{"formula": "triclinic SrAgHF₆", "sg": "P-1, No. 2", "xc": "HSE", "calculated bandgap energy [eV]": 3.94}
{"formula": "tetragonal HfAg₂F₆", "sg": "P4₂/mnm, No. 136", "xc": "r²SCAN", "mean Bader charge on silver atoms [e]": 0.83, "mean Bader charge on hafnium atoms [e]": 2.91, "mean Bader charge on fluorine atoms [e]": -0.76}
{"formula": "cubic MoCoSr₂O₆", "sg": "Fm-3m, No. 225", "xc": "r²SCAN+U", "mean Bader charge on strontium atoms [e]": 1.65, "mean Bader charge on cobalt atoms [e]": 1.46, "mean Bader charge on molybdenum atoms [e]": 2.89, "mean Bader charge on oxygen atoms [e]": -1.28}
{"formula": "La2RhZnIn", "sg": "P21/m", "xc": "r²SCAN", "calculated bandgap energy [eV]": 0.00}
{"formula": "RhGaAl2", "sg": "Cmcm", "xc": "r²SCAN", "electric field gradient Vzz at Al [×10²¹ V/m²]": -1.62, "Al quadrupolar asymmetry parameter ηQ": 0.99, "magnitude of CQ(Al) [MHz]": 5.76, "highest ν_NQR(Al) [MHz]": 1.52}
{"formula": "triclinic Ag₄PtPd₇", "sg": "P-1, No. 2", "xc": "r²SCAN", "mean Bader charge on palladium atoms [e]": -0.05, "mean Bader charge on platinum atoms [e]": -0.26, "mean Bader charge on silver atoms [e]": 0.14}
{"formula": "monoclinic C₄H₁₄Br₂N₂", "sg": "P2₁/c, No. 14", "xc": "r²SCAN+rVV10", "4p-projected electron count per Br site in the occupied bands": 5.7, "centroid of the occupied Br 4p PDOS (E_VBM = 0) [eV]": -0.46}
{"formula": "Sc3Pd2Ga4", "sg": "C2/m", "xc": "r²SCAN", "spectral width of the indefinite-permittivity range [eV]": 0.00, "average interband dielectric loss factor ε″ over the 800–2500 nm band": 37}
{"formula": "triclinic manganese(III) phosphate", "sg": "P-1, No. 2", "xc": "r²SCAN+U shifted to the HSE06 gap", "long-wavelength refractive index": 1.81, "high-frequency dielectric constant": 3.28, "refractive index n (λ = 589 nm)": 1.87, "Δn(λ → ∞)": 0.255, "birefringence at 589 nm": 0.305, "Abbe no.": 16, "experimental value": "MnPO4 (purpurite, Pnma): refractive index 1.85 (single crystal, at 589 nm, least principal value), size of the birefringence 0.07 (at 589 nm)"}
{"formula": "triclinic C₁₂H₁₂Cl₄N₁₀Zn", "sg": "P-1, No. 2", "xc": "r²SCAN+rVV10", "average volume of zinc atoms by Bader partitioning [Å^3]": 12.5, "average volume of carbon atoms by Bader partitioning [Å^3]": 9.9, "average volume of nitrogen atoms by Bader partitioning [Å^3]": 13.8, "average volume of hydrogen atoms by Bader partitioning [Å^3]": 4.7, "average volume of chlorine atoms by Bader partitioning [Å^3]": 33.6}
{"formula": "tetragonal Rh₈Ru", "sg": "I4/mmm, No. 139", "xc": "r²SCAN", "mean Bader charge on ruthenium atoms [e]": 0.27, "mean Bader charge on rhodium atoms [e]": -0.03}
{"formula": "tetragonal TaTi₄Ge₃", "sg": "I4/mcm, No. 140", "xc": "r²SCAN", "G [GPa]": 74.7, "Young modulus [GPa]": 192, "ν": 0.29, "mass density [g cm⁻³]": 7.60, "hydrostatic bulk modulus [GPa]": 150, "universal elastic anisotropy (AU)": 1.0}
{"formula": "Ba4SrIr3O12", "sg": "C2/m", "xc": "r²SCAN", "distance between the nearest iridium and oxygen atoms [Å]": 1.89, "distance between the nearest strontium and oxygen atoms [Å]": 2.36, "distance between the nearest barium and oxygen atoms [Å]": 2.70}
{"formula": "monoclinic CoBa₂Cl₆", "sg": "P2₁/c, No. 14", "xc": "r²SCAN+U+rVV10 shifted to the HSE06 gap", "long-wavelength refractive index": 1.81, "high-frequency dielectric constant": 3.28, "refractive index n (λ = 589 nm)": 1.84, "Δn(λ → ∞)": 0.010, "birefringence at 589 nm": 0.011, "Abbe no.": 42}
{"formula": "Ni4Pd5", "sg": "I4/mmm", "xc": "r²SCAN", "resistivity × MFP, worst axis [×10⁻¹⁶ Ω m²]": 10.6, "current spin polarization [%]": 51}
{"formula": "tetragonal HgPd₆Th", "sg": "P4/mmm, No. 123", "xc": "r²SCAN", "5d-projected electron count per Hg site in the occupied bands": 9.9, "band center ε_5d − EF of occupied Hg states [eV]": -7.17}
{"formula": "monoclinic AlGaBaO₄", "sg": "C2, No. 5", "xc": "r²SCAN", "bulk modulus B [GPa]": 78}
{"formula": "orthorhombic CdBaK₂P₂", "sg": "Pmc2₁, No. 26", "xc": "r²SCAN+rVV10", "formation enthalpy [eV/atom]": -0.72}
{"formula": "YPd6P4", "sg": "P-6m2", "xc": "r²SCAN", "spectral width of the indefinite-permittivity range [eV]": 0.00, "average interband dielectric loss factor ε″ over the 800–2500 nm band": 39}
{"formula": "rhombohedral AcLi₂RbBr₆", "sg": "R-3, No. 148", "xc": "r²SCAN+rVV10", "calculated direct gap Eg,dir with spin-orbit coupling included [eV]": 5.03}
{"formula": "monoclinic VCl₃·6H₂O", "sg": "P2₁/c, No. 14", "xc": "HSE", "largest sphere-integrated V moment magnitude [Bohr magnetons]": 1.55}
{"formula": "tetragonal Ga₃Ru", "sg": "P4₂/mnm, No. 136", "xc": "r²SCAN", "G [GPa]": 71.0, "Young modulus [GPa]": 178, "ν": 0.26, "mass density [g cm⁻³]": 7.34, "hydrostatic bulk modulus [GPa]": 121, "universal elastic anisotropy (AU)": 0.38}
{"formula": "tetragonal In₄AsSe₃", "sg": "I4/mmm, No. 139", "xc": "r²SCAN+rVV10", "remark": "metallic, and in good metals electrons carry most of the heat", "ratio of bulk to shear moduli (K/G)": 2.36, "longitudinal acoustic velocity [km s⁻¹]": 3.93, "speed of sound (transverse waves) [km s⁻¹]": 2.04, "average sound velocity [km s⁻¹]": 2.29, "TD [K]": 236, "κL,min [W m⁻¹ K⁻¹]": 0.54}
{"formula": "Cs2RbCrH6", "sg": "Fm-3m", "xc": "r²SCAN", "magnitude of CQ(Rb) [MHz]": 0.028, "highest ν_NQR(Rb) [MHz]": 0.014, "electric field gradient Vzz at Cr [×10²¹ V/m²]": 0.00, "electric field gradient Vzz at H [×10²¹ V/m²]": 0.70, "H quadrupolar asymmetry parameter ηQ": 0.00, "magnitude of CQ(H) [MHz]": 0.048}